With HSEsol, we obtain for neutral Ag on the Au site in Au2AgAl (space group P4/mmm, #123) (32-atom simulation cell) a density of states within about 0.4 eV of the Fermi level of 0.249 states/eV per atom.
With HSE06, we obtain for neutral Ru on the Nb site in Nb2RuIr9 (space group P4/mmm, #123) (48-atom simulation cell) a density of states within about 0.4 eV of the Fermi level of 0.542 states/eV per atom.
With PBEsol, we obtain for a neutral Al vacancy defect (site 3 of 5) in Ca2AgAl7 (space group P4mm, #99) (40-atom simulation cell) a density of states within about 0.4 eV of the Fermi level of 0.307 states/eV per atom.
Calculations on Ba2PtPd3Ga4 (space group C222) with PBEsol yield a density of states within about 0.4 eV of the Fermi level of 0.533 states/eV per atom.
With PBEsol, we obtain for MnCo6P4 (space group P-6m2, #187) a density of states within about 0.4 eV of the Fermi level of 0.619 states/eV per atom, a spin polarisation near the Fermi level of -27.89 %, a shear modulus (Hill average) of 107.3 GPa, a Young's modulus (Hill average) of 280.5 GPa, an elastic constant C11 of 395.8 GPa and an elastic constant C12 of 167.7 GPa.
With PBEsol, we obtain for Sn substituting for Mg (next to 2 Ag, 1 Au, 5 La and 4 Mg) in Mg4La2AuAg (space group Amm2) (1 in 16) a density of states within about 0.4 eV of the Fermi level of 0.643 states/eV per atom.
With PBEsol, we obtain for Cd-site Zr in NaCl-type CdSe (1/27 substitution) a density of states within about 0.4 eV of the Fermi level of 0.113 states/eV per atom.
With HSE12, we obtain for neutral N at an interstitial site in VMnGaC (space group P-3m1, #164) (32-atom simulation cell) a density of states within about 0.4 eV of the Fermi level of 0.269 states/eV per atom, a spin polarisation near the Fermi level of 10.59 % and a largest spin moment on one atom of 3.164 μB.
With r2SCAN-L, we obtain for Y2Ni4SnGe3 (space group P-4m2) a density of states within about 0.4 eV of the Fermi level of 0.565 states/eV per atom.
Calculations on a neutral S vacancy defect (next to 2 In, 1 Mg and 1 Sn) in MgSnIn4S8 (space group R3m, #160) (28-atom simulation cell) with PBEsol (remark: doubtful: the average over energy may be far from the value at the Fermi level itself, and can even change the other way) yield a density of states within about 0.4 eV of the Fermi level of 0.075 states/eV per atom.
Calculations on Rh2Cu (space group P-3m1) with r2SCAN yield a density of states within about 0.4 eV of the Fermi level of 1.152 states/eV per atom.
Calculations on a neutral Ge vacancy defect (site 5 of 12) in SnGe6Si (space group Cm, #8) (32-atom simulation cell) with GFN1-xTB (tight binding) yield a density of states within about 0.4 eV of the Fermi level of 0.280 states/eV per atom.
With PBEsol, we obtain for a neutral Pd vacancy defect (next to 6 Cu and 6 Pd) in Pd5Cu4 (space group I4/mmm, #139) (27-atom simulation cell) a density of states within about 0.4 eV of the Fermi level of 0.951 states/eV per atom.
Calculations on Ca2RuIr3Si4 (space group P-4m2) with MS0 yield a density of states within about 0.4 eV of the Fermi level of 0.441 states/eV per atom.
Calculations on a neutral Pd vacancy defect (next to 6 In and 6 Pd) in Pd2In (space group C2/m, #12) (36-atom simulation cell) with HSE06 yield a density of states within about 0.4 eV of the Fermi level of 0.267 states/eV per atom.
With HSE06, we obtain for RuCo2Ni3Al6 (space group P2/m) a density of states within about 0.4 eV of the Fermi level of 0.269 states/eV per atom, a spin polarisation near the Fermi level of 7.22 % and a largest spin moment on one atom of 1.211 μB.
With r2SCAN+rVV10, we obtain for Al-site Hg in MgAg6Al (space group P4/mmm, #123) (1/4 substitution) a density of states within about 0.4 eV of the Fermi level of 0.272 states/eV per atom.
With r2SCAN, we obtain for a neutral N vacancy defect in Mg6In2N (space group P4/mmm, #123) (36-atom simulation cell) a density of states within about 0.4 eV of the Fermi level of 0.326 states/eV per atom.
Calculations on IrNi3Cu2 (space group P-3m1, #164) with r2SCAN yield a density of states within about 0.4 eV of the Fermi level of 0.990 states/eV per atom and a spin polarisation near the Fermi level of -43.90 %.
Calculations on Ti2RhPtCu2Al2 (space group P-4m2, #115) with vdW-DF-cx yield a density of states within about 0.4 eV of the Fermi level of 0.554 states/eV per atom.
Calculations on Mn-site Fe in Mn2Co5Ni (space group Cmmm, #65) (1/8 substitution) with MS1 yield a density of states within about 0.4 eV of the Fermi level of 0.893 states/eV per atom, a spin polarisation near the Fermi level of -6.39 %, a net spin moment of the cell of 58.28 μB and a largest spin moment on one atom of 3.030 μB.
Calculations on Hf-site W (8-fold site) in Hf5Ge3 (space group P63/mcm, #193) (1/20 substitution) with PBEsol yield a density of states within about 0.4 eV of the Fermi level of 0.511 states/eV per atom.
Calculations on Cu2GeS3 (space group Imm2, #44) with LDA yield a density of states within about 0.4 eV of the Fermi level of 0.123 states/eV per atom.
Calculations on Cu-site vanadium in theta-Al2Cu (dopant: V, 25%) with r2SCAN yield a density of states within about 0.4 eV of the Fermi level of 0.491 states/eV per atom.
Calculations on Sc6Sb2As3Te (space group C2/m) with r2SCAN+SOC yield a density of states within about 0.4 eV of the Fermi level of 0.279 states/eV per atom.
Calculations on Pt7Cu (space group Fm-3m) with PBEsol+SOC yield a density of states within about 0.4 eV of the Fermi level of 1.131 states/eV per atom.
With r2SCAN+D3(BJ)-ATM, we obtain for neutral In on the Nb site (site 3 of 4) in Nb15In (space group Pm-3m, #221) (32-atom simulation cell) a density of states within about 0.4 eV of the Fermi level of 1.019 states/eV per atom.
Calculations on neutral Pt on the Ge site in Pt7Ge (space group Fm-3m, #225) (32-atom simulation cell) with PBEsol yield a density of states within about 0.4 eV of the Fermi level of 1.160 states/eV per atom.
Calculations on PdPt3Se8 (space group R-3, #148) with r2SCAN yield a density of states within about 0.4 eV of the Fermi level of 0.608 states/eV per atom, a shear modulus (Hill average) of 29.68 GPa, a Young's modulus (Hill average) of 81.79 GPa, a highest zone-centre vibration of the computed cell of 201.9 cm⁻¹, an energy of mixing from PdSe2 and PtSe2 in the Pbca structure of 7.124 meV/atom and a Poisson's ratio (Hill average) of 0.378.
Calculations on Pd-site In (site 3 of 4) in Nb2PtPd9 (space group P4/mmm, #123) (1/18 substitution) with HSE12s yield a density of states within about 0.4 eV of the Fermi level of 0.564 states/eV per atom.
Calculations on Hf-site Sc in Hf3AuCu2Zn3 (space group P31m, #157) (1/9 substitution) with PBEsol yield a density of states within about 0.4 eV of the Fermi level of 0.607 states/eV per atom.
With SCAN+rVV10, we obtain for O-site S (next to 2 Sn) in Ba3ScSn2O9 (space group P-3m1, #164) (1/18 substitution) a density of states within about 0.4 eV of the Fermi level of 0.556 states/eV per atom.